LiBa2PtO6 (Fm-3m), V_Li[0], 40-atom host supercell, chemical potentials taken from the elemental phases | WC (remark: doubtful: it includes the strain energy of another functional's geometry) | formation energy: 4.81 eV